First-principles data

Compound & Space group & System & Functional & Remark & Voronoi spin population of the atom [electrons] \\
\hline
β-Si3N4 & P63/m & Mg on Si's site next to interstitial O, charge -1, spin 1/2, about Cs symmetry, nucleus: Si with 4 N at 1.72 to 1.75 Å, 2.76 Å from the atom with the most spin & HSE06 & - & 0.000 \\
HfO$_{2}$ (hafnium oxide) & Pca2$_{1}$ & substitutional scandium impurity at the hafnium site, charge 0, spin 1/2, about C1 symmetry, nucleus: Hf with 7 O at 2.03 to 2.25 Å, 2.25 Å from the atom with the most spin & r2SCAN on HSE06 geometries & a lower, rearranged state exists; the electron may be partly the host's own & -0.011 \\
HfZrO4 & Pc & F on O's site next to Ta on Hf's site, polar orthorhombic phase, Hf and Zr in alternate (001) planes, charge -1, spin 1/2, on the O site with 2 Hf and 2 Zr at a mean 2.19 Å, about C1 symmetry, nucleus: Ta with 6 O at 1.99 to 2.42 Å and 1 Zr at 2.91 Å, part of the defect and with the most spin & PBEsol on HSE06 geometries & this charge is never the stable one & 0.474 \\
4H-silicon carbide & - & substitutional platinum impurity at the silicon site, 4H polytype, charge -1, spin 3/2, on the hexagonal site of Si, about C3v symmetry, nucleus: C with 3 Si at 1.84 Å and 1 Pt at 2.09 Å, 2.09 Å from the atom with the most spin & r2SCAN on HSE06 geometries & - & 0.258 \\